Calculated properties

rev-vdW-DF2 run on surface reaction Rh(PF3)2(a) → Rh(PF3)(a) + PF3(a) on Si-terminated MnP-structured RhSi(011) (axes b < a < c) finished: Rh-P separation at the saddle point for the dissociating bond = 3.66 Å, imaginary frequency of the transition state (magnitude, rigid slab) = 67 cm-1, net Bader charge of the adsorbate at the transition state = -0.58 e, ZPVE correction to the forward barrier height = -0.04 eV
r²SCAN run on wurtzite AlN in P63mc, Y on Al's site next to a vacancy of Al, in its lowest form at each charge (remark: not checked against measurements) finished: trace of the relaxation volume tensor for q = -2, EF at the VBM = 13.6 Å³, trace of the relaxation volume tensor for q = -2, EF at the CBM = 0.1 Å³, ∂E^f/∂ε_biax, (001) plane, tensile ε > 0, q = -2, EF = VBM = -601 meV/%, lowest slope of formation energy vs. tensile strain among defect orientations, uniaxial stress along [100], charge -2, Fermi level at the valence band maximum = -219 meV/%, max. dE_f/dε over orientations (uniaxial stress ∥ [100], tensile ε > 0, q = -2, EF = E_VBM) = -212 meV/%